monoclinic copper niobium oxide (CuNbO₃) [Cc, monoclinic]
functional: MACE-MPA-0+D3(BJ) (machine-learned potential)
formation energy from the elements: -1.9 eV per atom

trigonal Al1 As1 In2 Sb2 [P3m1, trigonal], at 2 gigapascals
functional: PET-OMat-S (machine-learned potential)
V/N: 31 Å³ per atom